Chlorine replacing oxygen (5-fold site) in Sr2MgTeO6 (#12) (1/24 substitution) was studied in r²SCAN, where its substitutional energy equals 4.14 eV.

Within SCAN, InAgGa2S4 (#87) (remark: doubtful) is found to have a refractive index at 589 nm of 2.885, a 589 nm extinction coefficient of 0.413 and a 193 nm extinction coefficient of 1.961.

Chromium replacing iron (next to 4 B, 6 Co, 4 Fe and 1 Ni) in Fe3Co4NiB4 (#38) (1/9 substitution) was studied in GGA-PBEsol, where its DOS within ~0.4 eV of E_F equals 0.952 states/eV per atom, its spin polarization ratio near the Fermi energy equals -28.41 %, its total magnetic moment per cell equals 23.63 μB and its largest single-site spin moment (m_max) equals 1.839 μB.

The (100) surface plane of CaPtZnAl2 (#107) (film thickness 12.4 Å) was studied in r²SCAN, where its average distance from each atom to its closest neighbor equals 2.603 Å, its height difference between the highest and lowest nuclei in the film equals 10.42 Å and its min. internuclear distance equals 2.423 Å.

Within r²SCAN, the (010) surface of TiTaMo3 (Fmm2) (4.5 Å film) is found to have a DOS within ~0.2 eV of E_F of 0.990 states/eV per atom.

Within BEEF-vdW, Ba2LaHfO6 (#12) is found to have a DOS within ~0.4 eV of E_F of 0.950 states/eV per atom.

La5Ir2Sn (#69) was studied in r²SCAN+SOC, where its DOS within ~0.4 eV of E_F equals 0.879 states/eV per atom.

Within r²SCAN, the (001) surface plane of V11Fe (#71) (film thickness 12.4 Å) is found to have a γ_surf of 2.81 J/m².

Within r²SCAN+SOC, the (100) surface plane of CaLa2Pd2 (#127) (film thickness 11.9 Å) is found to have a DOS within ~0.2 eV of E_F of 0.943 states/eV per atom.

A neutral aluminum antisite on the scandium site in MgSc2Al9 (#123) (48-atom supercell) was studied in r²SCAN, where its DOS within ~0.4 eV of E_F equals 0.352 states/eV per atom.

VNiP (#189) was studied in optB88-vdW, where its DOS within ~0.4 eV of E_F equals 0.927 states/eV per atom.

Within GGA-PBEsol, the (001) surface plane of BaAgI3 (#12) (film thickness 10.2 Å) is found to have a γ_surf of 0.15 J/m².

Within BEEF-vdW, zinc replacing platinum in Ti3Rh2Pt2 (#12) (1/8 substitution) (remark: doubtful: it includes the strain energy of another functional's geometry) is found to have a substitutional energy of 1.06 eV.

The (001) surface of BiO2 (C2/c) (6.6 Å film) was studied in SevenNet-0 (machine-learned potential), where its γ_surf equals 0.61 J/m².

Ag4Cu (R-3m) was studied in MACE-MPA-0 (machine-learned potential), where its formation energy from the elements equals 0.06 eV/atom.

Within r²SCAN+SOC, MgRh2Zn (#123) is found to have a DOS within ~0.4 eV of E_F of 0.748 states/eV per atom.

The (10-10) surface plane of Co5Al (#189) (film thickness 14.9 Å) was studied in HSE (remark: doubtful: the cells may be in different spin or electronic states, so their differences needn't come from the stated change), where its magnetic moment equals 1.51 μB/atom.

The (10-11) surface plane of Co2ZnSn4 (#166) (film thickness 10.8 Å) was studied in BLYP, where its calculated VBM–CBM gap equals 0.00 eV.

Manganese replacing platinum in PtAuCuIn (#119) (1/8 substitution) was studied in r²SCAN+rVV10, where its DOS within ~0.4 eV of E_F equals 0.323 states/eV per atom, its spin polarization ratio near the Fermi energy equals -6.22 %, its total magnetic moment per cell equals 3.736 μB and its largest single-site spin moment (m_max) equals 4.053 μB.

The (001) surface plane of RuAl12 (#204) (film thickness 11.2 Å) was studied in r²SCAN, where its average distance from each atom to its closest neighbor equals 2.657 Å, its height difference between the highest and lowest nuclei in the film equals 10.10 Å and its min. internuclear distance equals 2.580 Å.

Within r²SCAN+D3(BJ)-ATM, nitrogen replacing oxygen in Cu2CdO4 (#88) (1/16 substitution) is found to have a total magnetic moment per cell of 1 μB and a largest single-site spin moment (m_max) of 0.651 μB.

A neutral Ga-on-In antisite in InGaTe3 (P1) (30-atom cell, from the pure elements) was studied in GGA-PBEsol, where its formation energy E_f equals -0.02 eV.

Within SevenNet-0 (machine-learned potential), the (110) surface plane of LaYAgAl (#99) (film thickness 7.6 Å) is found to have a γ_surf of 0.68 J/m².

Within r²SCAN, platinum replacing lithium in FrLiPo (#129) (1/8 substitution) is found to have a total magnetic moment per cell of 1 μB and a largest single-site spin moment (m_max) of 0.474 μB.